First-principles data

At the HSE06 hybrid DFT level, Ga4AlP2As3 (Imm2, orthorhombic) (biaxial ε_∥ = -2.4%, (010) plane) shows a strong optical absorption onset E_onset at 10 μm⁻¹ of 3.046 eV, a reflectance (589 nm) of 28.72 %, a n(589 nm) of 3.310, a n(193 nm) of 1.953 and a 193 nm extinction coefficient of 2.979.